LAK on r2SCAN geometries run on In-substituted CdTe (F-43m, 6.25% In occupancy on the Cd site, 9.0×10²⁰ cm⁻³), periodic array of neutral dopants, at the undoped r2SCAN+rVV10 lattice, no spin-orbit coupling (remark: not checked against measurements; its carriers are neither clearly free nor bound) finished: mean energy of the majority-spin In s level in the conduction band (above the valence band edge) = 1.64 eV, bottom of the majority-spin In s level in the conduction band (above the valence band edge) = 1.48 eV, top of the majority-spin In s level in the conduction band (above the valence band edge) = 1.70 eV, filling of the majority-spin In s level in the conduction band = 96 %, share on In of the majority-spin In s level in the conduction band = 31 %